{"compound": "amorphous oxide with a metal composition of In:Ga:Zn = 1:3:2", "system": "O atom (bonded to 2 In and 1 Ga at 1.80 to 2.08 Å), defect-free quenched configuration #5", "method": "DFT-r2SCAN", "remark": "such values missed their lab check; a learned potential made the glass", "electric quadrupole coupling constant C_Q of the O-17 nucleus [MHz]": 5.38, "quadrupolar asymmetry": 0.56}
{"compound": "amorphous InZnO_x (In/Zn = 1/3)", "system": "O atom (bonded to 1 In and 3 Zn at 1.89 to 2.21 Å), defect-free quenched configuration #2", "method": "HSE06 on r2SCAN geometries", "remark": "such values missed their lab check; a learned potential made the glass", "electric quadrupole coupling constant C_Q of the O-17 nucleus [MHz]": 3.54}
{"compound": "amorphous In-Ga-Zn oxide (In:Ga:Zn = 4:2:3)", "system": "O atom (bonded to 1 In and 2 Ga; 3.58 Å from the defect) at an O vacancy holding two H (charge 0; as two H on metals; the missing O was bonded to 3 In; nearest metals In at 2.0 Å, In at 2.2 Å, In at 2.3 Å, Ga at 3.0 Å and Zn at 3.1 Å)", "method": "LAK on r2SCAN geometries", "remark": "such values missed their lab check; a learned potential made the glass", "electric quadrupole coupling constant C_Q of the O-17 nucleus [MHz]": 5.05}
{"compound": "low-density amorphous InGaZnO4 (5.24 g/cm³)", "system": "O atom (bonded to 3 In at 2.07 to 2.12 Å), defect-free quenched configuration #1", "method": "r2SCAN with semicore states", "remark": "such values missed their lab check; a learned potential made the glass", "electric quadrupole coupling constant C_Q of the O-17 nucleus [MHz]": 4.71}